Task: estimate the r²SCAN + spin-orbit coupling result for CsN3O4 (Pca2_1).
Answer: SOC-induced valence-band spin splitting 0.00 meV and conduction-electron spin splitting 0.00 meV

Q: What does r²SCAN give for Ba4PaIr3O12 (R-3m)?
A: The NN Ir–O separation is 2.01 angstrom, the NN Pa–O separation is 2.15 angstrom and the NN Ba–O separation is 2.75 angstrom.

Q: What does r²SCAN give for Ni2Rh2Zn (C2/m)?
A: The imaginary part of the interband dielectric function at 0.5 eV is 96, the imaginary part of the interband dielectric function at 0.75 eV is 74, the imaginary part of the interband dielectric function at 1 eV is 61, the imaginary part of the interband dielectric function at 1.25 eV is 54, the imaginary part of the interband dielectric function at 1.5 eV is 46 and the imaginary part of the interband dielectric function at 2 eV is 30.

Task: estimate the r²SCAN result for BaCuTiSe3 (Cmcm).
Answer: mean atoms-in-molecules (AIM) basin volume for Ba 26.0 Å³, mean atoms-in-molecules (AIM) basin volume for Cu 13.3 Å³, mean atoms-in-molecules (AIM) basin volume for Ti 11.3 Å³ and mean atoms-in-molecules (AIM) basin volume for Se 29.7 Å³